{"compound": "YBiO2S", "space_group": "P3m1", "system": "on the lattice of LaBiO2S", "method": "r²SCAN", "minimum optical phonon frequency ω_min at the Γ point (imaginary modes negative) [1/cm]": 75.47}